Calculated properties

We ran CCSD(T)//ωB97X-D3(BJ) on the gas-phase dissociative ionization e⁻ + AlMe3(OMe2) → AlMe3⁺ + Me2O + 2 e⁻ (remark: not checked against measurements) and found that its thermochemical reaction threshold ΔE(0 K) is 9.86 eV.
We ran r2SCAN+rVV10 on Co_3 adsorbed on Si0.5Ge0.5(100)-(2×1) with two H atoms per surface dimer, one at each end (lowest form found, including any reaction with the surface) (remark: this method missed its lab check; an atom lies within the surface; includes the cost of raising sunken adatoms to the surface; it reacts with the surface, and a lower structure may well be missing; its magnetic state differs between methods) and found that its average adatom–adatom binding energy per atom of the cluster, isolated-adatom reference (positive = attractive) is 0.33 eV.
When the reaction Ta(NH)F3* + H* → Ta(NH)F2* + HF* on N-terminated ε-TaN(10-11) is calculated with r2SCAN+rVV10//rev-vdW-DF2 (remark: the same calculation in rev-vdW-DF2 missed its lab check; only an estimate, as no saddle converged; a reactant or product has no intact minimum), the ΔE‡ from the separately adsorbed reactants is 2.94 eV.
When the reaction Ru(tmm)(CO)3 → Ru(tmm)(CO)2* + CO (Ru(tmm)(CO)3 = tricarbonyl(trimethylenemethane)ruthenium) at a full inhibitor layer of CF3COOH (bound by CF3COOH + NH2* → C2O2F3* + NH3; 3.4 per nm²), less one molecule per cell, on non-crystalline Si3N4 with 4.3 surface NH2 and 4.3 surface NH per square nanometer (1.16 nm² cell) is calculated with HSE06-D3(BJ)//r2SCAN+rVV10 (remark: not checked against measurements; its edge-sharing tetrahedra may be unusually reactive; one patch of a glass that a learned potential made; the slab has a lower form), the reaction energy to the adsorbed products, relative to the separated reactants is 0.62 eV and the reaction energy from the separated reactants to the separated products is 0.77 eV.
We ran LAK on r2SCAN geometries on an In atom (bonded to 6 O; 3.85 Å from the defect) at an O vacancy holding one H (charge +1; as H on metal; the missing O was bonded to 2 In and 1 Ga; nearest metals Ga at 1.9 Å, In at 2.0 Å, In at 2.4 Å, Ga at 3.3 Å and Zn at 3.4 Å) in a-InGaZnO4 (cooling rate 3 K/ps) (remark: such values missed their lab check, which had only other elements; a learned potential made the glass) and found that its ¹¹⁵In quadrupolar coupling constant C_Q is 165 MHz.
We ran rev-vdW-DF2 on the elementary step *Al(CH3CH(CH2)CH3)(CH3O) → *Al(CH3CH(CH2)CH3) + *CH3O on Al3Ta(110) (Al termination) (remark: this method missed its lab check) and found that its forward barrier Ea,fwd, referenced to the adsorbed reactant is 0.80 eV.
We ran PBEsol on r2SCAN+rVV10 geometries on N in place of O at the 180° domain wall on (11-20) in R3c LiNbO3 (the Y wall, charge -1, defect at (0.625, 0.875, 0.25) of the non-polar parent's rhombohedral cell, one defect per 82 Å² of wall) (remark: not checked against measurements) and found that its total barrier to moving the same area of domain wall with no defect present is 0.172 eV.
We ran RPBE on pseudomorphic Re/TaC(100) with a clean substrate surface (remark: the same calculation in r2SCAN+rVV10 missed its lab check on wetting) and found that its energy cost per film atom of growing monolayer 1 from strain-free bulk metal (negative when wetting is favoured) is 1.82 eV, its per-atom energy of added monolayer 2 with the unstrained bulk metal as zero is -0.50 eV, its per-atom energy of added monolayer 3 with the unstrained bulk metal as zero is 0.33 eV, its difference in surface energy between the 1 ML-covered and clean substrate, film atoms referenced to the bulk metal is 2.94 J/m² and its per-atom atomization energy of the first adsorbed monolayer, to free atoms and the bare substrate is 5.22 eV.
We ran r2SCAN on the Σ9 (114)[1-10] symmetric tilt grain boundary in diamond-cubic C (remark: not checked against measurements; a lower structure may exist) and found that its work of separation from the relaxed surface energies of the pristine crystal is 10.83 J/m².
When one Ne atom in compacted SiO2 glass is calculated with r2SCAN on r2SCAN+rVV10 geometries (remark: not checked against measurements; the glass is a bond-switching model), the solution energy at the most stable site (relative to the free gas, negative if bound, median of 5 cells) is -0.03 eV.
We ran ωB97M-V//ωB97X-D3(BJ) on the gas-phase dissociation ZrCl2(OtBu)⁻ → ZrCl2 + OtBu⁻ (remark: not checked against measurements) and found that its energy change on dissociation at 0 K is 4.57 eV.
We ran HISS on an O vacancy near the interface of amorphous SiO2 on amorphous InGaZnO4 (model 2) (1.3 Å into the amorphous InGaZnO4 from interface 2) (remark: one site in one model; the glass itself may hold the carrier; a lower structure may be missing; the same calculation in HSE06 missed its lab check) and found that its Fermi level above the amorphous InGaZnO4 VBM at which charge states +2 and 0 have equal formation energy is 3.33 eV.